DFT results

At the HSE06 level, the Ta interstitial (Taᵢ) in ScAl₇N₈ [Cm, no. 8] (ordered phase of the alloy) shows a nearest-neighbor Ta-N distance (charge state -1) of 2.08 angstrom and a nearest-neighbor Ta-N distance (charge state -3) of 2.09 angstrom.